Simulation summary

rhombohedral vanadium tantalum niobium carbide (VTa3NbC5) (R3m), neutral antisite vanadium on the Nb sublattice, relative to the pure elements, supercell of 40 atoms by r²SCAN+D3(BJ)-ATM+SOC (remark: doubtful: it includes the strain energy of another functional's geometry) -> energy of formation 0.47 eV
ordered Rb0.8K0.2I (Immm), neutral K-on-Rb antisite (site 2 of 2), 30-atom cell, from the pure elements by HSE06 -> energy of formation 0.05 eV
tetragonal intermetallic Pt12GaSn3 (P4/mmm), neutral vacant Pt site (Va_Pt) (site 5 of 5), relative to the pure elements, supercell of 32 atoms by r²SCAN+SOC (remark: doubtful: it includes the strain energy of another functional's geometry) -> energy of formation 0.50 eV
orthorhombic intermetallic PtAuAg2 (Pmm2), neutral vacant Ag site (Va_Ag) (next to 6 Ag, 2 Au and 4 Pt), relative to the pure elements, supercell of 32 atoms by r2SCAN -> energy of formation 1.08 eV